Calculated properties

Compound & Symmetry & Theory & Remark & ΔE$_f$ [eV per atom] \\
\hline
Pd$_6$Pt & C2/m, monoclinic & MACE-MPA-0 (machine-learned potential) & - & -0.01 \\
V$_2$CrC$_2$ & Cmc2$_1$, orthorhombic & TPSS & doubtful: it includes the strain energy of another functional's geometry & -0.43 \\